formula & symmetry & method & binding energy of a hydrogen-like donor [meV] & orbital radius of a hydrogen-like donor [Å] & static permittivity that screens a point charge \\
\hline
Cd2SeS & P3m1 & DFT-r2SCAN & 21.1 & 36.2 & 9.4 \\